{"formula": "orthorhombic Cl2IKO2", "sg": "No. 63", "xc": "r²SCAN+rVV10", "electron mass (along a) [m_e]": 0.79, "electron mass (along c) [m_e]": 15, "electron mass (along b) [m_e]": 24}
{"formula": "rhombohedral Li2NiO8Sn3", "sg": "No. 166", "xc": "r²SCAN+U", "sizes of spin moments (with spin-orbit coupling, Ni) [μB]": 1.69}